With HSE06-D3(BJ)//r2SCAN+rVV10, we obtain for the etch step *Ga + *NH2 + HCl(g) + H2O(g) → *Ga-Cl + H2O(g) + NH3(g) (HCl turning NH2 into NH3, with H2O as the proton's relay) on slab of GaN(0001) passivated with NH2 on ¾ of its uppermost Ga atoms and NH3 on the remaining ¼ (1.05 nm² supercell) (remark: not checked against measurements; the polar slab has an unscreened field) a co-adsorption energy of both molecules before reaction (negative if bound) of -0.86 eV, a reaction energy at infinite separation of both reactants and products of -1.39 eV, a reaction energy from the separated reactants to the adsorbed products, before desorption of -1.85 eV and a desorption energy of the two gaseous products together of 0.46 eV.